DFT results

At the DFT-PBE level, rhombohedral ordered PdTe1.75S0.25 (R3) (remark: doubtful) shows a unit-cell edge length c of 11.45 angstrom.

According to DFT-PBE, tetragonal Na4MgTe2BrCl (I4mm) (remark: doubtful) has a unit-cell edge length c of 14.22 angstrom.

According to DFT-PBEsol, substitutional Mo on the Fe site in tetragonal AlFeCo2 (P4/mmm) (dopant: Mo, 25%) (remark: doubtful) has a unit-cell edge length c of 2.855 angstrom.

According to DFT-PBEsol, substitutional Li on the Cd site (site 4 of 6) in trigonal Cd6S5Te (P3m1) (dopant: Li, 16.7%) (remark: doubtful) has a unit-cell edge length c of 20.68 angstrom, an average distance from the dopant site to its 4 nearest neighbors of 2.475 angstrom and a lattice volume change on a per-atom basis of -2.449 %.